{"compound": "amorphous form of InGaZnO4", "system": "H atom (neighbours Ga at 1.59 Å (which has 3 O), Zn at 1.84 Å (4 O); nearest O at 2.50 and 2.75 Å) at an O vacancy holding one H (charge 0; as H on metal; the missing O was bonded to 1 In, 1 Ga and 1 Zn; nearest metals Ga at 1.8 Å, Zn at 2.1 Å, In at 2.5 Å, Zn at 2.7 Å and Zn at 3.2 Å)", "method": "HSE06 on r²SCAN geometries", "remark": "a learned potential made the glass; it may ionize in a larger cell; this form is never the stable one in HSE06", "l = 0 component of the spin population in the atom's PAW augmentation sphere [electrons]": 0.003}